initially bare tetragonal SrTiO3(001), SrO-ended, after replacing 0.8 O per nm² by 2 Br each, 1.21 nm² cell; r2SCAN+rVV10 (remark: from a provisional projection); average ICOHP of the Br-Sr bonds for added Br coordinated to 4 Sr -0.72 eV; ICOBI_avg (Br–Sr) for added Br with 4 Br–Sr bonds 0.10